rhombohedral ZnSiAsSb (space group R3m, rhombohedral), (11-20) face, d_slab = 8.2 Å by PBE → ionization energy 4.77 eV
rock-salt lead(II) telluride, (001) face, d_slab = 6.4 Å by HSEsol → ionization energy 4.82 eV; vs expt.: PbTe (Fm-3m): ionisation energy 5 eV (photoemission threshold)
rhombohedral AlGaPSb (space group R3m, rhombohedral), (11-20) face, d_slab = 4.1 Å by PBEsol → ionization energy 5.41 eV
KI (space group Fm-3m), (001) surface, 10.5 Å film by PBEsol → ionization energy 5.71 eV; vs expt.: KI (Fm-3m): ionisation energy 7 eV (approximate intrinsic photoelectric threshold, photoemission threshold)
orthorhombic CoSbO4 (space group Imma, orthorhombic), (110) face, d_slab = 4.2 Å by vdW-DF → ionization energy 5.99 eV
potassium chloride, thin film exposing the (110) face, thickness ~9 Å, Cs replacing the outermost K atoms by r2SCAN → ionization energy 5.09 eV
GaInO3 II, (10-10) face, d_slab = 8.6 Å by HSE06@PBE → ionization energy 7.33 eV
monoclinic GaIn2Se2S (space group Cm, monoclinic), ultrathin sheet, 2 layers thick by PBE+D3(BJ) → ionization energy 5.74 eV